Within PBE+D3(BJ), HfCl4 (space group P2/c) (+2% uniaxial strain along [100]) is found to have a lowest zone-centre optic mode frequency (negative when imaginary) of 34.39 cm⁻¹, a mean clamped-ion dielectric constant of 3.213 and a mean long-wavelength refractive index of 1.793.
Within DFT-PBE, ordered AlAs$_{0.5}$P$_{0.5}$ (space group R-3m) is found to have a lowest zone-centre optic mode frequency (negative when imaginary) of 128.1 cm⁻¹.
Within GFN1-xTB (tight binding), β-tin Si is found to have a lowest zone-centre optic mode frequency (negative when imaginary) of 132.6 cm⁻¹.
Al$_3$Cu$_3$Co (space group R3m) was studied in MACE-MPA-0 (machine-learned potential), where its lowest zone-centre optic mode frequency (negative when imaginary) equals 57.68 cm⁻¹.
GeTi$_3$O$_8$ (space group P312) (ε = -4.5% along [0001], all other strain components zero) was studied in DFT-r2SCAN, where its lowest zone-centre optic mode frequency (negative when imaginary) equals -74.39 cm⁻¹.
NbTiS$_4$ (space group Cmmm) was studied in MACE-MPA-0 (machine-learned potential), where its lowest zone-centre optic mode frequency (negative when imaginary) equals 49.65 cm⁻¹.
Within PET-OMat-S (machine-learned potential), BiIn$_2$Ni$_6$Sb (space group Pmm2) is found to have a lowest zone-centre optic mode frequency (negative when imaginary) of 54.80 cm⁻¹.
Within SevenNet-0+D3(BJ) (machine-learned potential), HfSiO$_4$ (space group I4$_1$/a) (same cell size and shape as HfGeO$_4$) is found to have a lowest zone-centre optic mode frequency (negative when imaginary) of 121.3 cm⁻¹.